Calculated properties

formula; symmetry; system; functional; result
B₂Ba₂F₁₄Si; R3, rhombohedral; -; r²SCAN; "shear modulus 11 GPa; Young's modulus 31 GPa"
Al₂Mn₅Nb₃; I4/m, tetragonal; double counting: fixed, bands: r2scan, kelvin: 600; r2SCAN+DMFT at 600 K with a fixed double counting; magnetic ions' share of the states at the poorer edge of the gap by DMFT, taken as 0 if there is no gap or a wide band sets it 0.00 %
HPTh; P6₃/mmc, hexagonal; -; LDA; "density 8.79 g/cm³; energy above competing phases -153 meV/atom"
FeO₃Sc; P6₃/mmc, hexagonal; -; r2SCAN+U; net magnetic moment 0.00 μB/atom